Simulation summary

At the r²SCAN+rVV10 level, the reaction Si-C + HF → Si-F + H-C of one molecule with one Si-C bond in organosilicate glass (SiCOH) with 25% of the bridging O atoms replaced by CH₂ (Si₃₂C₁₆O₄₈H₃₂ supercell) (scissile bond of 1.87 Å chosen to give a low-energy product, attacked Si center bearing 2 O and 2 C, departing C bearing 2 H and 2 Si, angled 107°, 111° and 116° from that bond) (remark: the glass is a bond-switching model) shows a zero-point shift in the energy of the molecular precursor state at the bond (free gas and empty glass as reference) of 0.07 eV, a zero-point energy correction to the transition-state energy relative to the free gas and the empty glass of -0.03 eV and a ZPE correction to ΔE_rxn (relative to the separated gas molecule and glass) of 0.12 eV.

According to optB88-vdW//rev-vdW-DF2, the reaction Ru(CH3C(CH)C(CH2)CH3)(CO)3* → Ru(CO)3* + CH3C(CH)C(CH2)CH3* on Ru/Si-terminated CsCl-type RuSi(110) (remark: the same calculation in rev-vdW-DF2 missed its lab check; the barrier may be too low, as DFT didn't follow the whole path) has an activation energy (E_a) relative to the adsorbed reactant state of 0.38 eV.

According to r²SCAN on HSE06 geometries, a vacancy of Si in beta-Si3N4 in P63/m (charge -3, spin 1/2, about Cs symmetry) has a total spin population on the N atoms of 0.97 electrons and a total spin population on the Si atoms of 0.03 electrons.

According to r²SCAN on r²SCAN+rVV10 geometries, reacted PCl3 (split into P (on Al and Ru) and 3 × Cl (on Al and Ru)) on bare RuAl(110) (coverage 1.00 per nm²) (remark: other products may be lower) has a Φ (with adsorbate) of 4.91 eV.

At the r²SCAN level, monoclinic (P21/c) HfO2 with Sr on 6.25% of the cation sites and compensating vacancies on 3.12% of the O sites (clamped to the polar phase's (001) plane at -2% biaxial strain, in its own lowest orientation, one quasi-random Hf30Sr2O62 cell) (remark: not checked against measurements) shows a short lattice constant of the pseudocubic cell of 4.935 Å, a b_pc (a_pc ≤ b_pc ≤ c_pc) of 5.168 Å and a longest pseudocubic lattice constant of 5.404 Å.

At the r²SCAN+rVV10 level, a vacuum-separated ZrO₂ (111) slab containing 5 cation planes and constructed from the non-centrosymmetric orthorhombic structure (space group Pca2_1) (polar c axis, 1 × (3 O → 2 N) per 46 Å² cell on each surface) (remark: not checked against measurements; it may have no barrier to the lower form; only metastable) shows a cation interlayer relaxation Δd_1,2 vs. bulk (counted from the P+ surface) of -0.9 %, a cation interlayer relaxation Δd_2,3 vs. bulk (counted from the P+ surface) of 2.2 %, a cation interlayer relaxation Δd_3,4 vs. bulk (counted from the P+ surface) of 2.2 % and a cation interlayer relaxation Δd_4,5 vs. bulk (counted from the P+ surface) of -2.5 %.

At the r²SCAN on r²SCAN+rVV10 geometries level, a surface Ta atom (bonded to 5 N, and to O of the adsorbate; 0.6 Å below the adsorbate-free surface's top heavy atom) beside intact adsorbed iPrOH on structurally distorted (100)-oriented cubic TaN with a bare surface (at a coverage of 0.65/nm²) (remark: the thin slab distorts; the surface is metastable, as it has a lower form) shows a ground-state QTAIM charge of Ta of 1.85 e and a Bader charge on Ta in the core-hole state, including the charge of the hole of 1.34 e.

According to r²SCAN-D4//ωB97X-D3(BJ), the gas-phase dissociation SbCl → Sb + Cl (remark: not checked against measurements) has a BDE(0 K) of 3.22 eV.